First-principles data

* a Mo vacancy near the interface of amorphous HfO2 on monolayer MoS2, 3.0 Å into the monolayer MoS2 from interface 1, at a site bonded to 6 S: HSE06+D3(BJ) (remark: one site in one model; includes a wider rearrangement of the stack; the carrier is trapped on other atoms nearby; not converged with the cell's size; this method missed its lab check; includes rebonding) vertical +2→+1 CTL above the VBM of 1L MoS$_2$ 1.63 eV, Franck-Condon shift in the final state of the +2 → +1 charge transition 0.76 eV, vertical +1→+2 CTL above the VBM of 1L MoS$_2$ 0.58 eV, Franck-Condon shift in the final state of the +1 → +2 charge transition 0.29 eV, mass-weighted atomic displacement on charge capture or emission, ΔQ (+2/+1) 18.2 amu^½ Å